Simulation summary

amorphous TiO₂ with 4.1 OH/nm², reaction O-H* + MoO2Cl2 → O-MoO2Cl* + HCl at a full inhibitor layer of 3-hexyne (bound by hexyne + H* → C6H11*; 2.7 per nm²), less one molecule per cell,, 1.46 nm² surface unit cell
functional: optB88-vdW//r2SCAN+rVV10
remark: not checked against measurements; one patch of a glass that a learned potential made; the separated products may be too high
reaction energy (from the separated reactants to the separated products): -0.41 eV

the reaction CH3C(CH3)CH3* → CH3C(CH2)CH3* + H* on Al-terminated RuAl(100)
functional: rev-vdW-DF2
remark: not checked against measurements
reaction energy (each species adsorbed separately): 0.42 eV

amorphous Hf2Si2O5N2, reaction Hf-N + H2O → Hf-OH + H-N of one molecule with one Hf-N bond, at one 2.01 Å bond picked for a low transition state, with the attacked Hf bonded to 3 O and 2 N, and the leaving N to 4 Hf at angles of 96°, 103° and 151° to the bond
functional: PBE0-D3(BJ) on r2SCAN+rVV10 geometries
remark: the same calculation in r2SCAN+rVV10 missed its lab check on reaction energies; a learned potential made the glass; other bonds change too; the search is unsure in glasses with a metal; the attacked bond doesn't fully break
reaction energy (from the free gas and the empty glass, negative if favourable): -1.59 eV

the reaction BHN(CH3)2* → BN(CH3)2* + H* on Mo(110)
functional: RPBE//rev-vdW-DF2
remark: not checked against measurements
reaction energy (each species adsorbed separately): -0.05 eV

a-Si₃N₄ surface at coverages of 4.3 nm⁻² for F and 4.3 nm⁻² for NH, reaction N-H* + Hf(NMe2)4 → N-Hf(NMe2)3* + HNMe2 (Hf(NMe2)4 = tetrakis(dimethylamido)hafnium), 1.16 nm² surface unit cell
functional: ωB97M-V//r2SCAN+rVV10
remark: not checked against measurements; its edge-sharing tetrahedra may be unusually reactive; one patch of a glass that a learned potential made; the slab has a lower form
reaction energy (from the separated reactants to the adsorbed products): -2.04 eV
reaction energy (from the separated reactants to the separated products): -0.99 eV
desorption energy of the gaseous product: 1.05 eV

CHNH₂_ad → CHNH_ad + H_ad on TiSi₂(021) (C49 phase, Si termination, axes b > c > a)
functional: rev-vdW-DF2
remark: not checked against measurements
reaction energy (each species adsorbed separately): -0.26 eV

bare Ru(0001) surface, reaction RuO4 → RuO3* + O* at a full inhibitor layer of ethanethiol (bound by EtSH → C2H5S* + ½ H2; 6.3 per nm²), less one molecule per cell,, 1.57 nm² surface unit cell
functional: r2SCAN+rVV10
remark: not checked against measurements; the inhibitors move aside, over an unknown barrier
reaction energy (from the separated reactants to the adsorbed products): -4.11 eV

the reaction IrH(PF3)* → IrH* + PF3* on Si-terminated IrSi(011) (axes b < a < c)
functional: r2SCAN+rVV10//rev-vdW-DF2
remark: this method puts whole depositions too far uphill
reaction energy (each species adsorbed separately): 1.12 eV

H-transfer step from adsorbed CH₃NH to the Ni(111) surface, CH₃NH* → CH₂NH* + H*
functional: r2SCAN+rVV10//rev-vdW-DF2
remark: not checked against measurements
reaction energy (each species adsorbed separately): -0.02 eV

the reaction SiIOC(CH3)(CHC(CH3)(O))* → acac* + SiI* on Ni/Si-terminated NiSi(111), acac: acetylacetonate
functional: optB88-vdW//rev-vdW-DF2
remark: not checked against measurements
reaction energy (each species adsorbed separately): -0.53 eV

the reaction Al(CH3)2(Cp)* → Al(CH3)(Cp)* + CH3* on Al/Ir-terminated IrAl(110)
functional: rev-vdW-DF2
remark: this method puts whole depositions too far uphill
reaction energy (each species adsorbed separately): -0.27 eV

amorphous SiO₂ with 4.1 OH/nm², reaction [C5H9O2]* + Hf(NMe2)4 → NMe2* + [C5H9O2]Hf(NMe2)3 (Hf(NMe2)4 = tetrakis(dimethylamido)hafnium) at a full inhibitor layer of pivalic acid (bound by tBuCOOH + OH* → C5H9O2* + H2O; 2.8 per nm²), less one molecule per cell,, 1.45 nm² surface unit cell
functional: optB88-vdW//r2SCAN+rVV10
remark: not checked against measurements; one patch of a glass that a learned potential made; the slab has a lower form
reaction energy (from the separated reactants to the adsorbed products): -1.75 eV

amorphous Al₂O₃ with 7.2 OH/nm², reaction O-[C4H12NSi]* + Hf(NMe2)4 → O-Hf(NMe2)3* + [C4H12NSi]NMe2 (Hf(NMe2)4 = tetrakis(dimethylamido)hafnium) at a full inhibitor layer of bis(dimethylamino)dimethylsilane (bound by SiMe2(NMe2)2 + H* → SiC4H12N* + C2H7N; 1.8 per nm²), 1.11 nm² surface unit cell
functional: optB88-vdW//r2SCAN+rVV10
remark: not checked against measurements; one patch of a glass that a learned potential made; the slab has a lower form
reaction energy (from the separated reactants to the adsorbed products): 0.58 eV
reaction energy (from the separated reactants to the separated products): -0.32 eV

dissociation of adsorbed CoH(PF₃)₃ into Co(PF₃)₃* and H* on Si-terminated CoSi₂(111)
functional: r2SCAN+rVV10//rev-vdW-DF2
remark: this method puts whole depositions too far uphill
reaction energy (each species adsorbed separately): -0.22 eV

otherwise clean Si(001)-2×1, reaction SiH2Cl* → SiH2* + Cl* (decomposition of an adsorbed fragment; the group's Cl moves to a surface Si atom that is three or more bonds from its site, and its Si atom bonds to a surface Si atom that is two bonds from its site) at the two atoms of one dimer (Si-SiH2Cl and Si-Cl), 2.36 nm² cell
functional: RPBE//r2SCAN+rVV10
remark: not checked against measurements
reaction energy (to the product, at the best site found): -0.65 eV

reaction SiN(CH3)2* → N(CH3)2* + Si* on Ru/Si-terminated CsCl-type RuSi(110)
functional: RPBE//rev-vdW-DF2
remark: not checked against measurements
reaction energy (each species adsorbed separately): 1.55 eV

amorphous La2Si2O7, reaction La-O + HF → La-F + H-O of one molecule with one La-O bond, at one 2.46 Å bond picked as typical, with the attacked La bonded to 6 O, and the leaving O to 1 Si and 2 La at angles of 120° and 132° to the bond
functional: r2SCAN+rVV10
remark: this method missed its lab check on reaction energies; a learned potential made the glass; other bonds change too; the search is unsure in glasses with a metal; the molecule falls apart with no barrier
reaction energy (from the free gas and the empty glass, negative if favourable): -0.60 eV

a-Si₂N₂O with NH₂, OH and NH surface densities of 1.7, 3.4 and 3.4 nm⁻², reaction O-H* + RuO4 → O-RuO3(OH)*, 1.18 nm² surface unit cell
functional: rev-vdW-DF2//r2SCAN+rVV10
remark: not checked against measurements; its edge-sharing tetrahedra may be unusually reactive; one patch of a glass that a learned potential made; the slab has a lower form
reaction energy (from the separated reactants to the adsorbed products): 0.24 eV

the reaction MoH(Cp)* → Mo(Cp)* + H* on Si-terminated hexagonal MoSi2(10-11)
functional: optB88-vdW//rev-vdW-DF2
remark: this method puts whole depositions too far uphill
reaction energy (each species adsorbed separately): -0.04 eV

the reaction Ni(CO)3* → Ni(CO)2* + CO* on Si-terminated NiSi2(111)
functional: RPBE//rev-vdW-DF2
remark: this method puts whole depositions too far uphill
reaction energy (each species adsorbed separately): 0.21 eV

the reaction N2* → 2 N* on Rh(111) precovered with 7.0 Cl per nm², 1.01 nm² cell
functional: optB88-vdW//rev-vdW-DF2
remark: not checked against measurements
reaction energy (each species adsorbed separately): 1.27 eV

reaction ScCl* + H* → Sc* + HCl* on Al/Sc-terminated Al₃Sc(111)
functional: rev-vdW-DF2
remark: this method puts whole depositions too far uphill
reaction energy (each species adsorbed separately): 2.80 eV

H-transfer step from adsorbed CH₃CHCH₂ to the Co(0001) surface, CH₃CHCH₂* → CH₃CCH₂* + H*
functional: optB88-vdW//rev-vdW-DF2
remark: not checked against measurements
reaction energy (each species adsorbed separately): 0.15 eV

amorphous WO₃ surface bearing 4.1 OH groups per square nanometer, a model of the native oxide on W metal, reaction O-H* + Ru(tmm)(CO)3 → O-Ru(CO)3(tmm·H)* (Ru(tmm)(CO)3 = tricarbonyl(trimethylenemethane)ruthenium) at a full inhibitor layer of acetic acid (bound by AcOH + OH* → C2H3O2* + H2O; 3.4 per nm²), less one molecule per cell,, 1.46 nm² surface unit cell
functional: rev-vdW-DF2//r2SCAN+rVV10
remark: not checked against measurements; one patch of a glass that a learned potential made
reaction energy (from the separated reactants to the adsorbed products): -0.50 eV

F-transfer step from adsorbed CHC(CF₂)O to the Cu(111) surface, CHC(CF₂)O* → CHC(CF)O* + F*
functional: rev-vdW-DF2
remark: not checked against measurements
reaction energy (each species adsorbed separately): -0.01 eV

Si(001)-(2×1) with all other surface sites capped by H, reaction SiH2Cl* + H* → SiH2* + HCl(g) (elimination from an adsorbed fragment; the group's Cl leaves with the other site's H) at the two atoms of one dimer (Ge-SiH2Cl and Ge-H), surface cell area 2.36 nm²
functional: RPBE//r2SCAN+rVV10
remark: not checked against measurements
reaction energy (to the separated products, at the best site found): 1.65 eV

cyclo[CH₂CH₂CHCHCH]* decomposition to adsorbed cyclopentadiene and adsorbed atomic hydrogen on Si-terminated NbSi₂(101̄2)
functional: RPBE//rev-vdW-DF2
remark: not checked against measurements
reaction energy (each species adsorbed separately): 0.24 eV

surface reaction SiHCl₃_ads → SiCl₃_ads + H_ads on CoSi(100), Co/Si termination
functional: rev-vdW-DF2
remark: not checked against measurements; a pose with a barely broken bond is lower
reaction energy (each species adsorbed separately): -0.46 eV

reaction Ta(N(CH3)2)5(NH2)* → Ta(N(CH3)2)5(NH)* + H* on N-terminated ε-TaN(10-11)
functional: r2SCAN+rVV10//rev-vdW-DF2
remark: this method puts whole depositions too far uphill
reaction energy (each species adsorbed separately): -1.37 eV

clean TiN(100), reaction [C6H13S]* + Ru(tmm)(CO)3 → [C6H13S]Ru(tmm)(CO)2* + CO (Ru(tmm)(CO)3 = tricarbonyl(trimethylenemethane)ruthenium) at a full inhibitor layer of hexanethiol (bound by HexSH → C6H13S* + ½ H2; 5.6 per nm²), less one molecule per cell,, 1.78 nm² surface unit cell
functional: r2SCAN+rVV10
remark: not checked against measurements; other bonds change too
reaction energy (from the separated reactants to the adsorbed products): 1.68 eV
reaction energy (from the separated reactants to the separated products): 1.52 eV

amorphous HfO₂ with 6.7 OH/nm², reaction O-H* + HfCp(NMe2)3 → O-Hf(C5H5)(NMe2)2* + HNMe2 (HfCp(NMe2)3 = (cyclopentadienyl)tris(dimethylamido)hafnium) at a full inhibitor layer of pyrrole (bound by pyrrole + OH* → C4H4N* + H2O; 3.3 per nm²), less one molecule per cell,, 1.19 nm² surface unit cell
functional: ωB97M-V//r2SCAN+rVV10
remark: not checked against measurements; a spectator ligand has slipped on or left its metal; one patch of a glass that a learned potential made
reaction energy (from the separated reactants to the adsorbed products): -0.51 eV

*Al(CH₃)₂Cl₂ + *NiCl → *Al(CH₃)Cl₂ + *Ni(CH₃)Cl on the mixed Al/Ni-terminated NiAl(110) surface
functional: r2SCAN+rVV10//rev-vdW-DF2
remark: this method puts whole depositions too far uphill
reaction energy (each species adsorbed separately): -0.87 eV